Relaxed structures from a DFT study of these cases:
- an O vacancy with added 2 H near the interface of amorphous SiO2 on amorphous InGaZnO4
- an O vacancy near the interface of amorphous SiO2 on amorphous InGaZnO4

They can include metastable forms and reference structures, such as a clean host or a free molecule. Learned potentials proposed many of the starting structures, and made any amorphous part.

A periodic cell (Ga20H2In20O149Si35Zn20, charge +4), relaxed in r2SCAN:
246
Lattice="11 0 0 0 11 0 0 0 26.3236" pbc="T T T"
O 4.622 10.313 0.014
O 6.816 4.587 0.05
Si 9.161 10.159 0.131
O 7.485 10.066 0.154
O 6.627 1.938 0.478
Zn 0.38 5.772 0.496
O 1.471 7.49 0.477
Zn 8.764 2.171 0.593
O 4.56 3.789 0.559
Ga 6.109 0.21 0.747
O 2.126 2.476 0.669
O 1.875 10.284 0.652
O 9.674 0.537 0.751
In 5.308 5.851 0.851
O 9.441 6.061 0.97
O 9.78 8.986 1.117
O 6.367 7.705 1.301
Ga 0.607 8.762 1.609
In 1.587 0.914 1.893
Zn 3.046 3.809 1.939
In 8.417 7.504 1.921
O 1.115 4.739 2.066
O 9.128 3.205 2.204
Zn 5.206 8.925 2.526
O 5.931 10.787 2.529
O 3.268 8.464 2.644
O 4.464 5.462 2.702
Ga 10.764 3.659 2.827
O 0.043 7.558 3.012
O 0.712 10.146 3.036
O 3.101 0.329 3.269
O 6.017 2.826 3.316
O 0.575 2.038 3.356
Zn 7.866 2.577 3.447
Zn 0.959 5.991 3.646
O 3.28 2.955 3.661
O 8.142 8.642 3.651
Ga 2.473 9.688 3.714
Ga 5.679 4.564 3.814
Zn 3.905 6.995 3.77
O 7.208 5.633 3.921
Zn 7.371 10.4 3.858
In 4.792 1.277 4.008
In 10.599 0.462 4.399
O 8.575 0.981 4.353
O 10.591 4.634 4.41
O 5.301 8.23 4.468
In 9.979 8.241 4.686
O 2.445 6.37 4.853
Ga 2.212 2.341 4.999
Zn 6.952 7.362 5.027
O 6.135 0.058 5.274
In 8.724 4.913 5.348
O 4.879 4.78 5.482
O 2.323 9.376 5.516
H 0.897 4.286 5.587
O 7.394 3.309 5.7
O 8.716 6.955 5.833
O 10.049 10.007 5.75
O 0.901 1.294 5.912
O 3.617 1.39 5.898
O 1.705 3.91 6.028
O 0.208 7.339 6.14
Zn 5.185 9.39 6.071
Ga 3.173 5.161 6.222
In 7.653 1.263 6.319
Ga 1.962 7.722 6.263
Ga 5.747 3.817 6.834
O 6.392 8.082 7.064
In 2.04 10.806 7.159
O 3.017 6.679 7.325
Zn 10.849 2.107 7.374
O 9.531 4.913 7.397
Ga 9.982 6.758 7.434
O 5.933 2.045 7.512
Ga 4.453 0.983 7.598
Zn 10.514 9.661 7.62
O 4.197 10.156 7.569
O 3.893 4.089 7.659
O 8.998 2.291 7.937
O 6.691 4.998 7.881
O 7.593 10.902 7.939
Ga 7.573 9.025 8.104
O 1.454 9.019 8.199
O 0.089 0.391 8.339
O 9.283 8.333 8.265
Zn 5.774 6.645 8.368
O 2.811 1.376 8.518
Ga 8.2 3.991 8.497
Ga 2.791 3.206 8.739
O 0.39 6.388 8.734
O 0.833 3.349 8.995
Ga 6.835 1.101 9.283
In 2.323 7.136 9.311
O 4.481 7.562 9.466
Zn 9.639 0.926 9.557
Ga 10.792 4.963 9.615
O 5.117 0.59 9.704
H 0.688 2.745 9.758
O 7.084 2.926 9.771
O 6.948 8.911 9.842
In 4.865 9.513 9.879
O 8.996 4.849 9.984
Zn 1.083 9.687 10.103
O 3.581 3.161 10.43
O 7.983 0.51 10.646
Zn 5.476 3.781 10.567
O 6.174 5.681 10.656
O 3.199 5.793 10.667
O 2.961 10.098 10.809
O 10.446 10.415 10.831
In 3.283 1.122 10.934
O 1.426 8.037 11.129
In 8.537 9.392 11.136
O 9.927 2.294 11.236
O 0.543 4.954 11.297
Ga 7.947 5.729 11.284
Ga 4.707 6.628 11.343
Zn 2.425 4.332 11.577
O 8.923 7.234 11.701
In 7.907 2.386 11.817
O 1.438 1.707 11.855
O 4.839 8.411 12.034
Ga 10.829 0.847 12.096
O 5.803 2.385 12.108
In 0.339 6.84 12.438
Zn 10.542 3.817 12.503
O 7.765 4.41 12.573
In 2.783 8.93 12.776
O 3.672 1.118 13.024
O 7.693 9.385 13.036
O 4.624 5.584 13.083
Si 5.209 1.493 13.4
O 2.303 6.863 13.441
O 9.932 10.927 13.432
O 5.997 0.081 13.491
O 2.443 4.186 13.501
Ga 5.827 9.083 13.549
O 10.288 5.451 13.614
Zn 8.594 7.745 13.671
O 10.495 8.308 13.697
O 1.377 10.185 13.69
O 10.878 2.516 13.903
O 8.278 1.978 13.959
In 2.05 2.109 13.999
In 6.148 4.23 13.962
Si 3.197 5.593 13.957
Zn 7.9 0.056 14.103
Si 10.887 9.803 14.183
O 6.626 7.574 14.404
O 4.141 9.194 14.491
O 5.27 2.515 14.619
Si 9.554 2.455 14.884
Si 9.841 5.39 15.177
O 9.203 3.932 15.438
O 8.709 6.57 15.403
O 3.511 5.637 15.523
O 6.471 5.189 15.665
Si 7.049 6.656 15.691
O 10.403 9.922 15.737
O 2.11 2.02 15.969
O 9.871 1.475 16.112
O 0.116 5.64 16.101
Si 4.107 9.695 16.069
O 5.437 10.619 16.172
O 7.934 10.826 16.335
O 2.783 10.519 16.454
Si 9.565 10.976 16.64
Si 2.471 0.986 17.137
O 4.41 3.706 17.054
Si 3.63 5.102 17.062
O 6.716 7.388 17.075
O 4.31 8.476 17.088
Si 6.533 0.197 17.197
O 6.319 1.784 17.391
O 2.123 4.957 17.648
Si 0.607 5.525 17.638
Si 5.312 7.494 17.901
O 3.793 1.389 18.002
Si 4.964 2.51 17.968
O 4.506 6.105 17.984
O 1.236 0.899 18.175
O 0.576 7.031 18.232
O 9.877 10.792 18.189
O 10.578 4.588 18.469
O 6.502 10.478 18.635
Si 10.892 0.752 19.047
O 10.05 2.122 19.244
O 5.77 8.069 19.346
O 5.334 3.084 19.441
O 2.595 8.133 19.569
Si 10.304 3.629 19.748
Si 1.139 7.427 19.686
Si 5.88 9.617 19.862
O 4.349 9.982 20.266
O 3.09 4.061 20.378
O 0.234 0.095 20.469
O 1.299 6.068 20.542
O 0.151 8.455 20.45
O 0.617 3.546 20.673
Si 4.661 3.881 20.663
O 9.084 4.2 20.691
Si 3.319 8.868 20.826
O 5.243 5.385 20.874
Si 1.741 4.612 21.049
O 6.736 9.845 21.202
Si 0.591 9.768 21.307
O 4.022 7.703 21.733
O 2.17 9.64 21.664
O 4.86 3.066 22.051
Si 4.975 6.443 22.064
Si 8.757 4.049 22.267
O 7.447 3.154 22.509
O 6.435 7.003 22.453
O 1.889 4.724 22.652
O 10.815 9.825 22.71
Si 6.734 10.448 22.718
O 6.042 0.903 22.832
Si 6.044 2.496 22.979
O 10.069 3.447 22.996
O 8.848 8.107 22.993
O 8.311 10.695 23.049
O 8.49 5.47 23.123
O 4.326 5.611 23.34
Si 7.779 6.955 23.294
Si 9.41 9.583 23.414
O 6.05 9.448 23.772
Si 2.89 5.031 23.854
O 5.749 2.916 24.535
Si 10.473 3.42 24.556
O 2.934 3.639 24.721
O 0.641 2.339 24.824
O 2.277 6.245 24.769
O 7.438 6.982 24.916
O 2.772 9.022 24.967
O 9.675 9.691 25.008
O 2.855 0.865 25.078
O 10.792 4.914 25.162
O 9.043 3.138 25.323
Si 2.177 2.345 25.352
In 8.626 5.269 25.572
Si 2.678 7.536 25.647
In 6.033 8.552 25.557
Si 3.031 10.407 25.797
Si 5.882 3.245 26.1
O 4.249 7.288 26.098

A periodic cell (Ga20H2In20O149Si35Zn20, charge +4), relaxed in r2SCAN:
246
Lattice="11 0 0 0 11 0 0 0 26.3236" pbc="T T T"
O 4.613 10.303 0.014
O 6.819 4.577 0.061
O 7.474 10.059 0.146
Si 9.149 10.141 0.129
O 6.625 1.927 0.473
Zn 0.391 5.755 0.473
O 1.465 7.48 0.484
Zn 8.758 2.15 0.588
O 4.558 3.779 0.551
Ga 6.099 0.202 0.74
O 9.672 0.517 0.749
O 2.126 2.46 0.669
O 1.865 10.267 0.654
In 5.31 5.839 0.858
O 9.456 6.04 0.985
O 9.759 8.964 1.115
O 6.382 7.686 1.302
Ga 0.579 8.758 1.594
In 1.567 0.903 1.887
Zn 3.073 3.779 1.944
O 1.125 4.718 2.046
In 8.42 7.469 1.954
O 9.137 3.177 2.199
Zn 5.243 8.908 2.526
O 5.934 10.78 2.523
O 3.31 8.423 2.604
O 4.479 5.438 2.709
Ga 10.763 3.656 2.816
O 0.045 7.574 3.028
O 0.704 10.147 3.031
O 3.097 0.314 3.255
O 6.02 2.821 3.311
O 0.598 2.047 3.376
Zn 7.87 2.592 3.461
Zn 0.962 5.99 3.583
Ga 2.486 9.653 3.633
O 3.308 2.921 3.666
O 8.159 8.659 3.654
Ga 5.701 4.556 3.834
Zn 3.941 6.977 3.771
Zn 7.39 10.421 3.844
O 7.219 5.655 3.913
In 4.793 1.264 4.008
In 10.599 0.48 4.427
O 8.584 0.994 4.361
O 10.58 4.655 4.385
O 5.314 8.229 4.47
In 9.985 8.268 4.709
O 2.45 6.32 4.808
Ga 2.183 2.31 4.964
Zn 6.965 7.38 5.046
O 6.153 0.075 5.255
H 0.87 4.293 5.446
In 8.724 4.945 5.359
O 2.372 9.283 5.433
O 4.873 4.792 5.488
O 7.383 3.338 5.675
O 8.725 6.989 5.844
O 10.066 10.031 5.788
O 0.874 1.3 5.946
O 3.562 1.312 5.913
O 1.661 3.903 5.915
Zn 5.239 9.416 6.064
Ga 3.147 5.091 6.223
O 0.209 7.404 6.192
Ga 1.983 7.63 6.153
In 7.649 1.305 6.325
Ga 5.705 3.826 6.859
In 2.19 10.777 6.943
O 6.414 8.1 7.073
O 2.959 6.628 7.315
Zn 10.911 2.433 7.372
O 9.518 4.961 7.385
O 5.907 2.055 7.496
Ga 9.982 6.801 7.487
O 3.835 3.984 7.626
Zn 10.591 9.678 7.63
O 4.245 10.162 7.556
Ga 4.426 1.006 7.714
O 8.98 2.364 7.912
O 6.668 5.014 7.882
O 7.586 10.949 7.944
Ga 7.576 9.077 8.105
O 1.434 9.252 8.24
O 9.288 8.407 8.279
O 10.946 0.605 8.373
Zn 5.8 6.679 8.404
O 2.707 1.319 8.532
Ga 8.186 4.036 8.502
Ga 2.643 3.189 8.739
O 0.831 3.498 8.761
O 0.331 6.477 8.828
H 0.773 0.683 8.872
Ga 6.816 1.123 9.294
In 2.318 7.083 9.315
O 4.447 7.582 9.448
Zn 9.545 1.202 9.611
Ga 10.863 4.883 9.565
O 5.082 0.617 9.675
O 7.063 2.946 9.779
O 6.933 8.945 9.839
In 4.849 9.521 9.903
O 9.033 4.844 9.976
Zn 1.117 9.646 10.196
O 3.55 3.142 10.397
Zn 5.433 3.798 10.54
O 6.185 5.707 10.626
O 7.958 0.54 10.662
O 3.235 5.763 10.664
O 10.468 10.454 10.799
O 2.984 10.113 10.876
In 3.255 1.145 10.988
O 1.476 8.004 11.142
In 8.556 9.421 11.106
O 9.872 2.304 11.308
O 0.556 4.953 11.289
Ga 7.969 5.727 11.261
Ga 4.716 6.625 11.355
Zn 2.411 4.306 11.56
O 8.932 7.244 11.682
O 1.422 1.693 11.932
In 7.854 2.412 11.868
O 4.85 8.405 12.038
Ga 10.811 0.846 12.1
O 5.755 2.383 12.101
In 0.321 6.824 12.417
Zn 10.579 3.805 12.497
O 7.722 4.439 12.575
In 2.796 8.909 12.818
O 7.698 9.398 13.005
O 3.663 1.123 13.076
O 4.622 5.598 13.089
Si 5.203 1.503 13.42
O 9.938 10.916 13.437
O 6.001 0.091 13.497
O 2.453 4.174 13.494
O 2.288 6.852 13.451
Ga 5.841 9.097 13.543
O 10.273 5.442 13.61
Zn 8.591 7.75 13.646
O 10.493 8.298 13.687
O 1.384 10.155 13.719
O 10.87 2.54 13.941
O 8.271 1.979 13.985
In 2.027 2.109 14.034
In 6.133 4.265 13.987
Si 3.188 5.584 13.955
Zn 7.91 0.054 14.099
Si 10.888 9.787 14.19
O 6.649 7.599 14.408
O 4.159 9.191 14.503
O 5.303 2.527 14.633
Si 9.544 2.467 14.908
Si 9.84 5.392 15.177
O 8.721 6.584 15.408
O 9.183 3.944 15.459
O 3.516 5.621 15.52
O 6.469 5.224 15.685
Si 7.066 6.683 15.701
O 10.395 9.914 15.74
O 2.113 2.033 16.003
O 9.867 1.475 16.127
O 0.123 5.63 16.094
Si 4.114 9.7 16.077
O 5.439 10.628 16.18
O 7.935 10.82 16.344
O 2.789 10.526 16.458
Si 9.565 10.971 16.646
O 4.418 3.703 17.063
Si 3.639 5.1 17.062
O 6.727 7.419 17.082
O 4.312 8.484 17.102
Si 6.538 0.196 17.206
Si 2.478 0.985 17.157
O 6.329 1.784 17.406
Si 0.614 5.521 17.632
O 2.132 4.961 17.651
Si 5.318 7.5 17.904
O 3.803 1.386 18.019
Si 4.973 2.508 17.978
O 4.52 6.106 17.977
O 1.248 0.884 18.199
O 0.577 7.026 18.23
O 9.883 10.783 18.193
O 10.587 4.582 18.466
O 6.501 10.474 18.643
Si 10.894 0.744 19.054
O 10.053 2.116 19.242
O 5.769 8.064 19.357
O 5.34 3.085 19.451
O 2.594 8.127 19.572
Si 10.308 3.624 19.744
Si 1.137 7.422 19.684
Si 5.878 9.612 19.869
O 4.348 9.977 20.274
O 3.089 4.06 20.384
O 0.149 8.451 20.447
O 0.222 0.091 20.482
O 1.295 6.066 20.544
O 0.616 3.542 20.675
Si 4.659 3.878 20.67
O 9.085 4.195 20.685
Si 3.317 8.863 20.829
O 5.242 5.381 20.884
Si 1.738 4.61 21.052
O 6.735 9.839 21.209
Si 0.587 9.761 21.31
O 4.016 7.698 21.74
O 2.166 9.635 21.666
O 4.854 3.06 22.057
Si 4.969 6.439 22.073
Si 8.754 4.039 22.259
O 7.444 3.144 22.496
O 6.428 6.998 22.466
O 1.882 4.725 22.656
O 10.813 9.81 22.715
Si 6.731 10.44 22.726
O 6.04 0.897 22.838
Si 6.043 2.49 22.977
O 10.062 3.429 22.991
O 8.845 8.095 22.99
O 8.488 5.457 23.116
O 8.308 10.684 23.059
O 4.319 5.605 23.348
Si 7.779 6.941 23.294
Si 9.407 9.569 23.415
O 6.042 9.443 23.779
Si 2.886 5.017 23.859
O 5.756 2.917 24.532
Si 10.464 3.407 24.551
O 2.93 3.618 24.715
O 0.633 2.328 24.829
O 2.275 6.219 24.794
O 7.446 6.968 24.918
O 2.766 9.003 24.971
O 9.671 9.669 25.011
O 2.841 0.846 25.076
O 10.784 4.905 25.15
O 9.038 3.128 25.325
Si 2.171 2.329 25.351
In 8.627 5.26 25.583
In 6.038 8.536 25.558
Si 2.679 7.521 25.658
Si 3.025 10.391 25.797
Si 5.885 3.238 26.098
O 4.253 7.276 26.102

A periodic cell (Ga20H2In20O149Si35Zn20, charge +4), relaxed in r2SCAN:
246
Lattice="11 0 0 0 11 0 0 0 26.3236" pbc="T T T"
O 4.658 10.375 -0.002
O 6.849 4.616 0.05
O 7.468 10.051 0.125
Si 9.142 10.161 0.12
O 6.627 1.981 0.454
O 4.568 3.863 0.476
Zn 0.39 5.838 0.478
O 1.463 7.579 0.497
Zn 8.783 2.235 0.572
O 2.1 2.527 0.634
Ga 6.155 0.246 0.72
O 9.595 0.569 0.673
O 1.986 10.422 0.742
In 5.341 5.896 0.828
O 9.464 6.114 0.95
O 9.78 9.046 1.163
O 6.395 7.725 1.309
Ga 0.61 8.861 1.648
Zn 3.057 3.928 1.81
O 1.149 4.79 2.041
In 8.444 7.52 1.957
In 1.956 1.047 2.078
O 9.201 3.218 2.197
Zn 5.236 8.963 2.535
O 6.016 10.815 2.512
O 3.315 8.433 2.642
O 4.515 5.446 2.684
Ga 10.837 3.659 2.822
O 0.069 7.62 3.046
O 0.801 10.194 3.067
O 3.215 2.697 3.292
O 6.125 2.877 3.253
O 0.643 2.061 3.441
O 3.25 0.186 3.518
Zn 7.972 2.582 3.477
Zn 0.982 6.034 3.621
O 8.185 8.658 3.684
Ga 5.787 4.6 3.778
Zn 3.972 6.975 3.761
Ga 2.486 9.579 3.774
In 4.952 1.295 3.922
O 7.3 5.67 3.886
Zn 7.477 10.436 3.858
O 8.689 0.997 4.385
O 10.634 4.668 4.385
In 10.72 0.456 4.474
O 5.352 8.229 4.456
O 2.495 6.362 4.827
In 10.005 8.239 4.75
Ga 2.298 2.329 4.886
Zn 6.998 7.376 5.028
O 6.24 0.087 5.274
O 4.95 4.79 5.439
In 8.781 4.924 5.355
H 0.979 4.291 5.455
O 2.24 9.299 5.561
O 3.933 1.872 5.731
O 7.441 3.3 5.699
O 1.815 3.908 5.834
O 10.088 10.011 5.807
O 8.718 6.96 5.872
O 1.108 1.236 5.968
Zn 5.262 9.409 6.026
Ga 3.247 5.132 6.203
O 0.213 7.26 6.173
Ga 1.97 7.625 6.239
In 7.771 1.252 6.362
Ga 5.784 3.779 6.802
O 6.388 8.087 7.089
Ga 4.473 1.085 7.31
O 3.025 6.625 7.334
In 2.047 10.707 7.257
O 9.535 4.899 7.394
O 4.183 10.286 7.355
Zn 0.036 2.13 7.521
Ga 10.007 6.728 7.506
O 6.018 2.011 7.578
O 3.964 4.087 7.651
Zn 10.495 9.659 7.683
O 6.696 4.942 7.92
O 9.07 2.252 7.961
O 7.626 10.855 7.962
Ga 7.585 8.99 8.145
Zn 5.768 6.617 8.326
O 9.295 8.308 8.297
O 1.456 8.97 8.299
O 0.142 0.345 8.419
O 2.945 1.393 8.424
Ga 8.247 3.95 8.5
Ga 2.751 3.24 8.679
O 0.914 3.381 8.811
O 0.363 6.379 8.828
Ga 6.849 1.058 9.272
In 2.309 7.14 9.31
Ga 10.908 4.791 9.548
O 4.505 7.558 9.459
Zn 9.71 0.938 9.656
O 7.108 2.887 9.807
O 5.218 0.47 9.882
O 7.013 8.84 9.905
O 9.078 4.766 9.992
In 4.964 9.438 10.076
Zn 1.058 9.695 10.155
O 3.621 3.166 10.378
Zn 5.488 3.809 10.386
O 7.999 0.499 10.669
In 3.358 1.079 10.717
H 0.889 2.033 10.66
O 6.209 5.662 10.664
O 3.206 5.803 10.664
O 2.98 10.048 10.826
O 10.443 10.389 10.948
O 1.408 8.022 11.156
In 8.555 9.402 11.203
O 1.363 1.533 11.345
O 0.601 4.866 11.28
Ga 8.008 5.667 11.259
Ga 4.726 6.597 11.313
O 9.95 2.209 11.36
Zn 2.476 4.308 11.541
O 8.951 7.189 11.731
In 7.918 2.375 11.824
O 4.824 8.358 12.066
O 5.811 2.482 12.236
Ga 10.861 0.769 12.315
In 0.274 6.792 12.361
Zn 10.639 3.728 12.509
O 7.777 4.393 12.585
In 2.716 8.932 12.755
O 3.519 1.164 12.875
O 4.59 5.604 13.082
O 7.595 9.334 13.08
Si 5.068 1.469 13.332
O 5.896 0.102 13.489
O 2.416 4.238 13.505
O 2.263 6.9 13.469
O 9.788 10.793 13.514
O 10.364 5.349 13.582
Ga 5.785 8.986 13.59
O 1.228 10.2 13.582
Zn 8.543 7.681 13.677
O 10.462 8.199 13.749
O 0.038 2.268 13.819
In 6.048 4.164 13.833
O 8.332 1.941 13.97
Si 3.177 5.657 13.963
Zn 7.808 0.045 14.119
Si 10.807 9.703 14.22
In 2.534 2.358 14.386
O 6.587 7.457 14.422
O 4.103 9.191 14.497
O 4.824 2.518 14.558
Si 9.69 2.318 14.832
Si 9.902 5.309 15.136
O 8.682 6.401 15.34
O 9.432 3.798 15.414
O 3.503 5.618 15.531
O 6.453 5.007 15.588
Si 7.033 6.478 15.66
O 10.411 9.802 15.801
O 9.965 1.361 16.084
O 0.131 5.684 16.08
Si 4.125 9.668 16.084
O 1.955 1.974 16.206
O 5.45 10.601 16.166
O 7.941 10.822 16.337
O 2.809 10.493 16.503
Si 9.58 10.904 16.656
O 4.324 3.662 17.061
Si 3.604 5.097 17.082
O 6.738 7.19 17.067
O 4.382 8.425 17.057
Si 6.541 0.198 17.193
Si 2.461 0.899 17.293
O 6.29 1.788 17.356
Si 0.582 5.559 17.627
O 2.096 4.982 17.655
Si 5.356 7.432 17.896
Si 4.949 2.5 17.986
O 4.5 6.071 18.008
O 3.814 1.343 18.078
O 0.545 7.065 18.216
O 9.851 10.768 18.218
O 1.276 0.722 18.363
O 10.556 4.608 18.442
O 6.523 10.489 18.63
Si 10.847 0.712 19.114
O 10.074 2.13 19.206
O 5.828 8.061 19.311
O 5.341 3.117 19.428
O 2.58 8.169 19.525
Si 10.303 3.642 19.722
Si 1.131 7.452 19.664
Si 5.906 9.607 19.847
O 4.369 9.973 20.216
O 3.083 4.05 20.392
O 1.319 6.083 20.491
O 0.149 8.463 20.454
O 0.073 0.095 20.576
O 0.612 3.573 20.651
Si 4.658 3.893 20.666
O 9.078 4.207 20.656
Si 3.309 8.896 20.785
O 5.22 5.403 20.867
Si 1.736 4.636 21.042
O 6.751 9.849 21.188
Si 0.569 9.764 21.34
O 2.169 9.7 21.607
O 3.995 7.724 21.693
O 4.876 3.064 22.036
Si 4.947 6.469 22.052
Si 8.756 4.065 22.237
O 6.407 7.028 22.426
O 7.466 3.14 22.46
O 1.86 4.804 22.642
Si 6.763 10.449 22.709
O 6.074 0.906 22.825
O 10.857 9.744 22.775
Si 6.068 2.5 22.959
O 10.08 3.494 22.966
O 8.834 8.091 22.959
O 8.346 10.678 23.036
O 8.455 5.476 23.085
O 4.296 5.652 23.33
Si 7.748 6.958 23.27
Si 9.416 9.543 23.425
O 6.067 9.449 23.751
Si 2.857 5.089 23.858
O 5.783 2.957 24.502
Si 10.476 3.461 24.53
O 2.9 3.687 24.697
O 0.631 2.365 24.777
O 2.271 6.31 24.79
O 7.414 6.987 24.89
O 2.875 0.92 25.049
O 2.76 9.099 25.004
O 9.647 9.607 25.023
O 10.805 4.952 25.145
Si 2.158 2.378 25.331
O 9.04 3.19 25.289
In 8.644 5.315 25.561
In 6.036 8.582 25.552
Si 2.674 7.608 25.671
Si 3.056 10.488 25.819
Si 5.904 3.29 26.067
O 4.251 7.344 26.105

A periodic cell (Ga20H2In20O149Si35Zn20, charge +4), relaxed in HSE06:
246
Lattice="11 0 0 0 11 0 0 0 26.3236" pbc="T T T"
O 6.835 4.639 0.041
O 7.471 10.059 0.117
Si 9.145 10.175 0.074
O 6.61 1.998 0.448
O 4.564 3.887 0.466
Zn 0.372 5.862 0.475
O 1.469 7.596 0.498
O 9.603 0.593 0.569
Zn 8.778 2.252 0.553
O 2.102 2.512 0.626
Ga 6.154 0.257 0.705
O 1.999 10.433 0.744
In 5.337 5.908 0.833
O 9.441 6.161 0.934
O 9.799 9.093 1.142
O 6.396 7.738 1.284
Ga 0.624 8.886 1.643
Zn 3.047 3.917 1.794
In 8.445 7.598 1.898
O 1.126 4.788 2.032
In 1.967 1.05 2.083
O 9.204 3.199 2.196
Zn 5.226 8.981 2.536
O 6.024 10.824 2.497
O 4.535 5.455 2.687
O 3.313 8.44 2.662
Ga 10.832 3.651 2.826
O 0.088 7.649 3.047
O 0.812 10.217 3.061
O 3.2 2.684 3.276
O 6.12 2.867 3.283
O 0.64 2.055 3.436
O 3.263 0.182 3.51
Zn 7.97 2.579 3.478
Zn 0.967 6.036 3.607
O 8.201 8.67 3.651
Ga 5.775 4.588 3.797
Zn 3.972 6.977 3.768
Ga 2.48 9.588 3.783
In 4.949 1.289 3.924
O 7.288 5.637 3.917
Zn 7.487 10.451 3.854
O 8.701 1.008 4.408
O 10.619 4.665 4.38
O 5.363 8.234 4.448
In 10.729 0.461 4.48
In 10.004 8.234 4.738
O 2.488 6.354 4.825
Ga 2.296 2.329 4.878
Zn 7.008 7.369 4.984
O 6.248 0.103 5.263
H 0.971 4.288 5.432
In 8.775 4.934 5.357
O 4.932 4.788 5.452
O 2.221 9.289 5.562
O 3.931 1.889 5.713
O 7.433 3.317 5.725
O 1.804 3.908 5.81
O 8.72 6.971 5.844
O 10.111 9.998 5.779
O 1.119 1.229 5.962
Zn 5.284 9.42 6.023
Ga 3.23 5.124 6.212
O 0.204 7.279 6.184
Ga 1.964 7.61 6.219
In 7.754 1.276 6.365
Ga 5.773 3.786 6.813
O 6.393 8.107 7.101
Ga 4.452 1.102 7.292
O 3.006 6.624 7.335
O 4.159 10.313 7.299
In 2.043 10.699 7.261
O 9.502 4.925 7.384
Zn 0.034 2.129 7.526
Ga 10.007 6.734 7.509
O 5.996 2.014 7.579
O 3.938 4.074 7.651
Zn 10.504 9.647 7.662
O 9.063 2.266 7.939
O 6.665 4.935 7.954
O 7.614 10.868 7.954
Ga 7.586 9.008 8.154
Zn 5.76 6.645 8.31
O 9.288 8.312 8.282
O 1.462 8.991 8.341
O 0.124 0.344 8.398
O 2.941 1.385 8.43
Ga 8.243 3.953 8.489
Ga 2.744 3.224 8.693
O 0.911 3.392 8.811
O 0.365 6.374 8.83
Ga 6.835 1.046 9.274
In 2.308 7.144 9.314
O 4.505 7.572 9.476
Zn 9.708 0.923 9.649
Ga 10.914 4.795 9.566
O 7.11 2.874 9.797
O 5.212 0.446 9.891
O 7.025 8.859 9.915
O 9.08 4.767 9.98
In 4.98 9.426 10.143
Zn 1.066 9.685 10.2
O 3.619 3.155 10.383
Zn 5.495 3.812 10.362
O 7.999 0.496 10.662
In 3.364 1.071 10.735
H 0.892 2.004 10.668
O 6.215 5.657 10.691
O 3.213 5.805 10.661
O 3.002 10.044 10.885
O 10.433 10.382 10.96
O 1.423 8.004 11.179
In 8.558 9.401 11.216
O 1.358 1.489 11.341
O 9.952 2.211 11.336
O 0.605 4.87 11.296
Ga 8.019 5.667 11.253
Ga 4.729 6.588 11.317
Zn 2.485 4.316 11.551
O 8.949 7.186 11.738
In 7.93 2.372 11.799
O 4.839 8.336 12.092
O 5.842 2.481 12.231
Ga 10.836 0.792 12.318
In 0.29 6.793 12.389
Zn 10.635 3.732 12.52
O 7.803 4.381 12.569
In 2.727 8.914 12.785
O 3.554 1.209 12.881
O 4.613 5.594 13.094
O 7.602 9.329 13.084
Si 5.111 1.47 13.32
O 5.905 0.092 13.488
O 2.454 4.23 13.522
O 2.289 6.885 13.479
O 9.82 10.782 13.524
O 10.376 5.355 13.599
Ga 5.801 8.97 13.61
O 1.263 10.141 13.64
Zn 8.556 7.675 13.689
O 10.993 2.264 13.796
In 6.097 4.17 13.818
O 10.466 8.191 13.763
O 8.318 1.926 13.951
Si 3.205 5.652 13.974
Zn 7.819 0.033 14.126
Si 10.827 9.689 14.239
In 2.678 2.399 14.447
O 6.619 7.468 14.461
O 4.127 9.179 14.516
O 4.899 2.517 14.555
Si 9.67 2.306 14.816
Si 9.908 5.291 15.147
O 9.415 3.786 15.398
O 8.7 6.387 15.36
O 3.515 5.612 15.544
O 6.467 5.007 15.574
Si 7.058 6.467 15.68
O 10.397 9.793 15.811
O 9.945 1.355 16.071
O 0.136 5.646 16.094
Si 4.143 9.647 16.102
O 1.967 1.908 16.178
O 5.446 10.607 16.183
O 7.933 10.823 16.351
O 2.821 10.446 16.545
Si 9.572 10.903 16.657
O 4.311 3.65 17.06
Si 3.612 5.096 17.093
O 6.769 7.15 17.099
O 4.428 8.402 17.059
Si 6.538 0.197 17.208
Si 2.462 0.864 17.297
O 6.28 1.783 17.381
Si 0.586 5.544 17.639
O 2.106 4.987 17.664
Si 5.385 7.411 17.911
Si 4.935 2.492 17.996
O 4.516 6.058 18.016
O 3.803 1.337 18.08
O 0.533 7.05 18.22
O 9.847 10.773 18.217
O 1.27 0.715 18.357
O 10.567 4.591 18.453
O 6.52 10.481 18.638
Si 10.848 0.705 19.114
O 10.081 2.122 19.216
O 5.847 8.051 19.321
O 5.311 3.116 19.433
O 2.563 8.155 19.524
Si 10.301 3.631 19.732
Si 1.117 7.441 19.666
Si 5.902 9.598 19.85
O 4.361 9.949 20.205
O 3.066 4.044 20.429
O 1.304 6.074 20.491
O 0.141 8.454 20.452
O 0.079 0.082 20.569
O 9.067 4.194 20.648
O 0.599 3.57 20.673
Si 4.641 3.883 20.68
Si 3.298 8.88 20.778
O 5.208 5.389 20.873
Si 1.717 4.636 21.062
O 6.734 9.862 21.189
Si 0.567 9.753 21.334
O 2.164 9.686 21.601
O 3.98 7.71 21.684
O 4.876 3.046 22.037
Si 4.929 6.459 22.05
Si 8.745 4.066 22.228
O 6.383 7.023 22.428
O 7.461 3.138 22.455
O 1.831 4.825 22.657
Si 6.764 10.453 22.709
O 6.081 0.908 22.849
O 10.852 9.732 22.765
O 8.817 8.088 22.91
Si 6.07 2.501 22.964
O 10.067 3.506 22.963
O 8.35 10.675 23.016
O 8.44 5.48 23.056
Si 7.739 6.957 23.244
O 4.273 5.647 23.323
Si 9.405 9.527 23.396
O 6.08 9.452 23.752
Si 2.839 5.094 23.865
O 5.784 2.972 24.499
Si 10.462 3.493 24.524
O 2.883 3.689 24.694
O 0.611 2.395 24.785
O 2.275 6.315 24.805
O 7.423 6.996 24.865
O 2.845 0.92 25.03
O 2.76 9.106 25.006
O 9.617 9.562 24.994
O 10.783 4.983 25.135
Si 2.139 2.38 25.324
O 9.028 3.234 25.285
In 6.039 8.585 25.541
In 8.632 5.34 25.559
Si 2.678 7.619 25.674
Si 3.053 10.5 25.811
Si 5.897 3.309 26.061
O 4.255 7.353 26.103
O 4.656 10.398 26.302
